According to PBEsol + Landauer transport, Al at the Σ5 (310)[001] symmetric tilt grain boundary in bcc W (substituting for W, 6.3 solute atoms per nm²) (remark: the same calculation in r2SCAN missed its lab check on pure metals' clean boundaries; the solute changed the boundary's structure; may not be converged) has a RA_doped − RA_clean of 1.14 fΩ m², an area-specific resistance of 2.17 fΩ m², a 1 − T̄ (T̄ = mean electron transmission probability) of 67.3 % and a Landauer–Büttiker conductance per unit area of 0.3103 ×10¹⁵ S/m².

According to LAK + Landauer transport, Zn in the Cu (fcc) Σ7 (111) twist grain boundary (substitutional solute on the Cu site, 2.58 atoms nm⁻²) (remark: the same calculation in r2SCAN missed its lab check on pure metals' clean boundaries; the solute changed the boundary's structure; may not be converged) has a RA_doped − RA_clean of 0 fΩ m², an area-specific resistance of 0.105 fΩ m², a 1 − T̄ (T̄ = mean electron transmission probability) of 10.5 % and a Landauer–Büttiker conductance per unit area of 0.9988 ×10¹⁵ S/m².

At the LAK + Landauer transport level, the Zn impurity in the coherent twin boundary (Σ3 [1-10](111) symmetric tilt) of FCC Rh (substitutional solute on the Rh site, 5.33 atoms nm⁻²) (remark: the same calculation in r2SCAN missed its lab check on pure metals' clean boundaries; may not be converged) shows a RA_doped − RA_clean of 0.314 fΩ m², an area-specific resistance of 0.382 fΩ m², a 1 − T̄ (T̄ = mean electron transmission probability) of 46.0 % and a Landauer–Büttiker conductance per unit area of 1.206 ×10¹⁵ S/m².

At the r²SCAN + Landauer transport level, Cu at the Σ9 (221)[1-10] symmetric tilt grain boundary in fcc Ir (substituting for Ir, 4.51 solute atoms per nm²) (remark: this method missed its lab check on pure metals' clean boundaries; may not be converged) shows a RA_doped − RA_clean of 0.102 fΩ m², an area-specific resistance of 0.736 fΩ m², a 1 − T̄ (T̄ = mean electron transmission probability) of 59.0 % and a Landauer–Büttiker conductance per unit area of 0.8015 ×10¹⁵ S/m².

At the PBEsol + Landauer transport level, interstitial B at the (110) twin boundary in MnP-type NiSi (1.47 solute atoms per nm²) (remark: the same calculation in r2SCAN missed its lab check on pure metals' clean boundaries; may not be converged) shows a RA_doped − RA_clean of 0.39 fΩ m², an area-specific resistance of 1.54 fΩ m², a 1 − T̄ (T̄ = mean electron transmission probability) of 48.7 % and a Landauer–Büttiker conductance per unit area of 0.3168 ×10¹⁵ S/m².

According to LAK + Landauer transport, O at the Σ5 (210)[001] symmetric tilt grain boundary in fcc Al (interstitial, 2.8 solute atoms per nm²) (remark: the same calculation in r2SCAN missed its lab check on pure metals' clean boundaries; may not be converged) has a RA_doped − RA_clean of 0.157 fΩ m², an area-specific resistance of 0.607 fΩ m², a 1 − T̄ (T̄ = mean electron transmission probability) of 45.7 % and a Landauer–Büttiker conductance per unit area of 0.7522 ×10¹⁵ S/m².

According to r²SCAN + Landauer transport, Si substituting for Al at the Σ5 (310)[001] symmetric tilt grain boundary in θ-CuAl2 (solute coverage of 1.1 nm⁻²) (remark: this method missed its lab check on pure metals' clean boundaries; may include another fault beside the boundary; may not be converged) has a RA_doped − RA_clean of 0.035 fΩ m², an area-specific resistance of 0.537 fΩ m², a 1 − T̄ (T̄ = mean electron transmission probability) of 33.2 % and a Landauer–Büttiker conductance per unit area of 0.6186 ×10¹⁵ S/m².